monoclinic Al₅Cu₂AgNi₂ in C2/m, no. 12, +2.4% (010) biaxial strain by EAM (force field) (remark: doubtful: it relaxed to a cell whose proportions differ from the given one's by over 8%) => total energy per atom referenced to zero strain 4.574 meV per atom, ⟨σ∥⟩ (tension positive) 1.813 GPa
In7P5As2 in I-4m2, +1.5% biaxial strain in the (100) plane by r2SCAN => total energy per atom referenced to zero strain 4.690 meV per atom, ⟨σ∥⟩ (tension positive) 1.890 GPa